Computed values

rhombohedral W3Ti2 (R-3m, rhombohedral) by PET-OMAD-S (machine-learned potential) (remark: without LO-TO splitting) => top zone-centre optical mode 281 cm⁻¹
orthorhombic V2TaHfC4 (Cmmm, orthorhombic) by MS0 => density of states within about 0.2 eV of the Fermi energy 0.475 states/eV per atom
tetragonal Zn2RuLa3 (P4/mmm, tetragonal), under biaxial strain of -0.8% in the (001) plane by HISS => theoretical bandgap 0.0 eV
tetragonal InHg2CuTe4 (I-42m, tetragonal) by DFT (LDA) => volume 31 A^3/atom